First-principles data

Calculations on an O atom (bonded to 2 Ga and 1 Zn; 2.39 Å from the defect) at an O vacancy (charge +2; the missing O was bonded to 2 In and 2 Zn; nearest metals In at 2.4 Å, Zn at 2.4 Å, In at 2.4 Å, Zn at 2.5 Å and Zn at 3.2 Å) in amorphous phase of InGaZnO<sub>4</sub> (270 K/ps quench) with HSE06 on r²SCAN geometries (remark: such values missed their lab check; a learned potential made the glass) yield a ¹⁷O C_Q of 4.72 MHz.